Simulation summary

titanium vanadium germanide (Ti3V3Ge5) in C2/m, no. 12, (100) slab by DFT-r2SCAN → specific surface energy 1.67 J m-2
niningerite (magnesium sulfide), (100) slab by r2SCAN+rVV10 → specific surface energy 0.63 J m-2
(331) pyrochlore lanthanum hafnate surface by r2SCAN+rVV10 (remark: may be polar) → specific surface energy 1.63 J m-2
lutetium platinum phosphide (LuPtP) in Pnma, no. 62, (101) slab by DFT-r2SCAN → specific surface energy 1.36 J m-2
titanium nickel germanide (TiNiGe) in Pnma, no. 62, (013) slab, spin-paired calculation by DFT-r2SCAN → specific surface energy 2.08 J m-2
scandium niobium oxide (ScNb3O9) in P2_1/m, no. 11, (10-1) slab by DFT-r2SCAN → specific surface energy 0.53 J m-2
(211) Al6Mg4O12Te surface in I-43m, no. 217 by DFT-r2SCAN → specific surface energy 1.60 J m-2
silver beryllium telluride (Ag3BeTe4) in I-42m, no. 121, (111) slab by DFT-r2SCAN → specific surface energy 0.19 J m-2
YMgFe4 in F-43m, (211) surface by DFT-r2SCAN → specific surface energy 1.69 J m-2
Mg13In3 intermetallic in Amm2, no. 38, (001) slab by DFT-r2SCAN → specific surface energy 0.64 J m-2
yttrium bismuth oxide (Y2BiO2) in I4/mmm, no. 139, (102) slab by r2SCAN+rVV10 → specific surface energy 1.03 J m-2
MnSc8Al7F48 in P-1, (011) surface by DFT-r2SCAN → specific surface energy 0.74 J m-2